compound & symmetry & system & functional & remark & result & expt. \\
\hline
TaMo & C2/m & (010) facet, 4.5-Å-thick slab & HSE06 & - & density of states within about 0.2 eV of the Fermi level 1.056 states/eV per atom & - \\
NbIrCo2 & P4/mmm & Fe substituting for Co, 1 in 16 & PBEsol & - & lattice constant a 3.724 Å; lattice constant c 3.657 Å; mean distance from the doped site to its 12 nearest neighbours 2.617 Å; change in volume per atom 0.082 % & - \\
ScHf4Rh5 & P4/mmm & - & HSE12s & - & density of states within about 0.2 eV of the Fermi level 0.673 states/eV per atom & - \\
alpha-PbCl2-type manganese(II) fluoride & - & (001) facet, 10.3-Å-thick slab & HSE06 & not the ground state & ionization energy 7.39 eV & - \\
Ni6Cu3Sn2Sb & P-3m1 & Au incorporated on the Ni sublattice (AuNi) (next to 4 Cu, 1 Sb and 3 Sn), site fraction 1/24 & HSE06 & - & density of states within about 0.4 eV of the Fermi level 0.356 states/eV per atom & - \\
SrCa3Zn2 & P4mm & neutral Sr vacancy defect (VSr), simulation box of 24 atoms & PBEsol+D3(BJ) & - & density of states within about 0.4 eV of the Fermi level 0.908 states/eV per atom & - \\
Hf3Zr13W2P18 & C2 & long dopant–dopant distance & PET-OMat-S (machine-learned potential) & doubtful: the cell, or its vacuum, may be too small for this result & interaction energy of the pair (negative for attraction) 0.128 eV & - \\
ZrAsS & Immm & (100) surface, 7.2 Å film & HSE06 & - & calculated band gap 0.00 eV & - \\
Hf6C5 & R-3m & neutral Hf vacancy (site 2 of 3), 33-atom cell, C-rich & GAM & doubtful: it includes the strain energy of another functional's geometry & formation energy 2.80 eV & - \\
Mn2AsSb & P-6m2 & - & r2SCAN & - & density of states within about 0.4 eV of the Fermi level 0.465 states/eV per atom; spin polarisation near the Fermi level 2.45 %; largest spin moment on one atom 3.337 μB & - \\
RuCo2NiAl4 & C2 & Ir substituting for Ru, 1 in 4 & r2SCAN & doubtful: the cells may be in different spin or electronic states, so their differences needn't come from the stated change & mean distance from the doped site to its 14 nearest neighbours 2.684 Å; change in volume per atom -0.107 % & - \\
CaMg6Cu6 & P6/mmm & neutral Mg vacancy (15-fold site), 39-atom cell, from the pure elements & PBEsol & doubtful & formation energy 1.70 eV & - \\
Sr3In4Ge2 & C2/m & (010) facet, 6.9-Å-thick slab & WC & doubtful: it includes the strain energy of another functional's geometry & surface energy 0.81 J/m² & - \\
SnSb4Te7 & P-3m1 & - & r2SCAN+rVV10 & - & lattice constant a 4.317 Å; lattice constant c 24.20 Å & a = 4.295, c = 23.973 Å \\
W2Mo3S2Se8 & - & Al incorporated on the Mo sublattice (AlMo) (site 3 of 3) in a sheet, site fraction 1/6 & HSE06 & doubtful: the run may have ended in a false, metastable or unconverged electronic or spin state & ionization energy 5.37 eV & - \\
ZnNiGaO4 & Imma & - & PBEsol+DMFT & - & largest lasting moment of a d shell in the paramagnet 0.985 μB; largest instantaneous moment of a d shell 1.415 μB & - \\
VTaC2 & C2/m & (100) facet, 19.4-Å-thick slab & vdW-DF & - & calculated band gap 0.00 eV & - \\
AlB2-type titanium diboride & - & Ca incorporated on the Ti sublattice (CaTi), site fraction 1/8 & r2SCAN & - & lattice constant a 3.051 Å; lattice constant c 3.310 Å; mean distance from the doped site to its 12 nearest neighbours 2.471 Å; change in volume per atom 4.468 % & - \\
Nb3Se2 & I4/mmm & sheet, 3 layers & optB88-vdW & - & work function 4.28 eV & - \\
PdIn & P6/mmm & Mg substituting for In (site 2 of 2), 1 in 18 & PBEsol & - & density of states within about 0.4 eV of the Fermi level 0.384 states/eV per atom & - \\
V5Ga2C3 & R-3m & - & r2SCAN+SOC & - & density of states within about 0.4 eV of the Fermi level 0.533 states/eV per atom & - \\
SrCa2Zn2Ga2 & R-3m & - & r2SCAN & - & density of states within about 0.2 eV of the Fermi level 0.347 states/eV per atom & - \\
TiMn2Ga3 & Cmmm & (100) facet, 7.6-Å-thick slab & PBEsol & doubtful & mean distance to the nearest neighbour 2.622 Å; distance between the film's outermost nuclei 5.959 Å; shortest distance between two atoms 2.584 Å & - \\
Pd2Au5Ag2 & - & (001) film, about 8 Å thick (on the ordered crystal's own axes), with Cu for the outermost Au & PBEsol & - & work function 4.52 eV & - \\